## Ba2GeSe2S2 [No. 11]
r2SCAN+rVV10 results
me*: 0.65 m_0

## MnPd5Au2 [No. 55]
r2SCAN results
average Bader volume of Mn: 10.8 Å³
average Bader volume of Pd: 15.6 Å³
average Bader volume of Au: 17.8 Å³

## Mg3CrBr8 [No. 12]
r2SCAN+U+rVV10 results
θCW: 2.3 K

## TiAuIn [P63/mmc]
r2SCAN results
CIE 1976 lightness: 76
CIELAB red-green coordinate a*: 0.00
CIELAB b*: 4
chroma in the CIE L*a*b* colour space: 4

## Li8Mn2Fe2O11 [No. 1]
r2SCAN+U results
electron density-of-states effective mass: 10 m_0
effective density of states for electrons at T = 300 K: 8.1e+20 cm^-3
spacing of the two lowest conduction bands in the spin channel of the CBM: 0.76 eV
hole effective mass: 17 m_0
density of states effective mass of holes: 12 m_0
valence band effective density of states Nv at 300 K: 1.1e+21 cm^-3

## Ba3Pt4Sb4 [Immm]
r2SCAN+rVV10 results
real part of the dielectric function at 633 nm: -3.4
imaginary permittivity ε″ at 633 nm: 14

## Bi2O(PO4) [C2/c]
r2SCAN results
energy above hull (E_hull): 74 meV per atom
cohesion energy: 4.54 eV/atom
density: 6.56 g/cc
SOC-corrected formation energy: -1.672 eV/atom

## MgV2O6 (magnesium metavanadate) [No. 4]
r2SCAN results
average Bader volume of Mg: 4.8 Å³
average Bader volume of V: 6.8 Å³
average Bader volume of O: 13.7 Å³